First-principles data

Within DFT (PBEsol), ZnScGaSeS2Te [P1] is found to have an atomic volume of 25.2 Å^3/atom.

TiAlC [No. 129] was studied in DFT (r2SCAN), where its average DOS within approximately ±0.2 eV of the Fermi level equals 0.455 states/eV per atom, its isotropically averaged Drude plasma energy equals 5.718 eV, its basal-plane Drude plasma energy ħω_p equals 5.672 eV, its c-axis Drude plasma frequency equals 5.810 eV, its mean ρ0 × λ over crystal directions equals 9.028 10⁻¹⁶ Ω m² and its bulk resistivity × MFP, basal plane equals 9.383 10⁻¹⁶ Ω m².

ScRu2P2 [No. 139] was studied in DFT (PBEsol), where its bulk resistivity × MFP, basal plane equals 17.62 10⁻¹⁶ Ω m², its ρλ along the c-axis equals 11.31 10⁻¹⁶ Ω m², its Poisson's ratio (Hill) equals 0.290, its longitudinal sound velocity vl (polycrystalline) equals 6.867 km s⁻¹, its polycrystalline transverse sound velocity equals 3.732 km s⁻¹ and its ΘD (elastic) equals 508.7 K.

TaNbW2C3 [R3m] was studied in DFT (PBEsol), where its E_form equals -0.26 eV per atom.